Simulation summary

Task: estimate the hybrid DFT (HSE06) result for Cr substitution at Mo paired with a neighbouring H adatom, free-standing 2D 2H-MoTe2 (remark: the same atoms are lower as another defect; such sites, shapes and spins missed their lab check).
Answer: distance from Cr to the nearest Te atom, charge state q = +1 2.66 angstrom, net Bader charge of Cr in the +1 charge state 0.84 e, distance from H to the nearest Mo atom, charge state q = +1 1.73 angstrom, h_H above the outer atomic plane (q = +1) 0.03 angstrom, net Bader charge of H in the +1 charge state -0.21 e and distance from Cr to the nearest Te atom, charge state q = 0 2.63 angstrom